Relaxed structures from a DFT study of the reaction Ru(C2H5)Cp(CO)2* → Ru(cyclo[CCHCHCHCH])(C2H5)(CO)2* + H* on Ru(10-15) precovered with 8.9 O per nm²

They can include metastable forms and reference structures, such as a clean host or a free molecule. Learned potentials proposed many of the starting structures, and made any amorphous part.

A slab (O15Ru100), relaxed in rev-vdW-DF2 with the first 50 atoms held:
115
Lattice="14.2115 0 0 -6.4626 11.9131 0 0 0 25" pbc="T T F"
Ru 7.378 0.919 6
Ru 6.086 3.301 6
Ru 4.793 5.684 6
Ru 3.501 8.067 6
Ru 2.208 10.449 6
Ru 0.273 0.148 6.134
Ru -1.02 2.53 6.134
Ru -2.312 4.913 6.134
Ru -3.605 7.296 6.134
Ru -4.897 9.678 6.134
Ru 4.793 1.058 6.803
Ru 3.501 3.441 6.803
Ru 2.208 5.824 6.803
Ru 0.916 8.206 6.803
Ru -0.377 10.589 6.803
Ru 11.899 0.287 6.937
Ru 10.607 2.67 6.937
Ru 9.314 5.053 6.937
Ru 8.022 7.435 6.937
Ru 6.729 9.818 6.937
Ru 2.208 1.198 7.607
Ru 0.916 3.581 7.607
Ru -0.377 5.963 7.607
Ru -1.669 8.346 7.607
Ru -2.962 10.729 7.607
Ru 9.314 0.427 7.741
Ru 8.022 2.81 7.741
Ru 6.729 5.192 7.741
Ru 5.437 7.575 7.741
Ru 4.144 9.957 7.741
Ru -0.377 1.338 8.411
Ru -1.669 3.72 8.411
Ru -2.962 6.103 8.411
Ru -4.254 8.485 8.411
Ru -5.547 10.868 8.411
Ru 6.729 0.567 8.544
Ru 5.437 2.949 8.544
Ru 4.144 5.332 8.544
Ru 2.852 7.714 8.544
Ru 1.559 10.097 8.544
Ru 11.25 1.477 9.214
Ru 9.957 3.86 9.214
Ru 8.665 6.242 9.214
Ru 7.372 8.625 9.214
Ru 6.08 11.008 9.214
Ru 4.144 0.706 9.348
Ru 2.852 3.089 9.348
Ru 1.559 5.471 9.348
Ru 0.267 7.854 9.348
Ru -1.026 10.237 9.348
Ru 8.671 1.629 10.019
Ru 7.38 4.002 10.014
Ru 6.1 6.411 10.019
Ru 4.78 8.754 9.961
Ru 3.519 11.136 10.009
Ru 1.559 0.825 10.131
Ru 0.271 3.235 10.13
Ru -1.032 5.629 10.149
Ru -2.324 7.962 10.117
Ru -3.636 10.392 10.129
Ru 6.049 1.739 10.807
Ru 4.757 4.109 10.804
Ru 3.481 6.532 10.801
Ru 2.203 8.889 10.807
Ru 0.862 11.274 10.819
Ru 13.138 0.983 10.927
Ru 11.866 3.345 10.917
Ru 10.58 5.717 10.901
Ru 8.022 10.536 10.904
Ru 9.294 8.122 10.962
Ru 2.181 4.272 11.602
Ru -0.357 9.042 11.644
Ru 3.539 1.943 11.661
Ru 0.913 6.639 11.659
Ru 6.745 8.279 11.75
Ru 5.427 10.663 11.746
Ru -1.628 11.472 11.684
Ru 10.595 1.068 11.778
Ru 9.324 3.497 11.813
Ru 7.986 5.919 11.814
Ru -0.394 4.372 12.322
Ru 0.769 2.088 12.392
Ru -2.998 9.167 12.373
Ru 5.497 5.937 12.455
Ru -1.725 6.724 12.463
Ru 2.813 10.911 12.453
Ru -4.335 11.478 12.532
Ru 8.109 1.306 12.607
Ru 6.798 3.694 12.61
Ru 4.09 8.374 12.599
Ru 12.589 2.212 13.087
Ru 11.289 4.526 13.132
Ru 7.314 11.753 13.139
O 2.384 1.442 13.243
Ru 9.919 6.999 13.229
Ru 8.716 9.188 13.229
O 5.784 9.307 13.19
Ru 2.894 6.271 13.316
O -1.345 8.477 13.284
Ru 1.706 8.559 13.326
O -2.621 10.875 13.327
Ru 5.554 1.51 13.404
Ru 4.188 3.844 13.376
Ru 0.362 11.019 13.393
O 9.755 0.583 13.59
O 8.423 3.031 13.577
O 7.074 5.468 13.588
O -2.672 6.136 14.175
O -5.465 11.023 14.192
O 3.3 7.928 14.419
O 3.27 4.963 14.631
O 0.923 9.665 14.638
O 5.986 0.183 14.721
O 4.55 2.504 14.69
O 9.117 8.004 14.653
